compound, space group, case, functional, E_vac − EF [eV]
cubic Zr2Ru6B, Fm-3m, (110) surface plane, DFT (PBEsol), 4.25
trigonal Ta9WGa6C2, P312, (2-1-12) surface plane, DFT (r2SCAN), 4.44
TlNbSe3, Cmc21, (010) surface, r2SCAN+rVV10, 5.15
tetragonal K2LiVSi2, P-4m2, (001) surface plane, DFT (r2SCAN), 1.23
hexagonal Ga2S (gallium(I) sulfide), P63/mmc, (10-11) surface plane, r2SCAN+rVV10, 4.38
Pd2AgHg, P4/mmm, (110) surface, DFT (r2SCAN), 4.65
AlB2-type YB2, P6/mmm, (11-22) surface, DFT (r2SCAN), 3.03
tetragonal ZrNb9, P4/m, (201) surface plane, DFT (r2SCAN), 3.90
ThOsSb3, Pbcm, (101) surface, DFT (r2SCAN), 4.20
rhombohedral KIn2Sb2, R-3m, (01-18) surface plane, r2SCAN+rVV10, 3.48
monoclinic Ti2Tc2C3, C2/m, (31-1) surface plane, DFT (r2SCAN), 4.05
monoclinic Lu5Pb3Ge, C2/m, (001) surface plane, DFT (r2SCAN), 3.54
TaW, P4/nmm, (001) surface, DFT (r2SCAN), 4.13
U2Fe2C3, C2/m, (001) surface, DFT (r2SCAN), 3.45
tetragonal Y2Au6Cd, I4/mmm, (114) surface plane, DFT (PBEsol), 4.07
Ta3Re2B2, Cmmm, (131) surface, DFT (r2SCAN), 4.30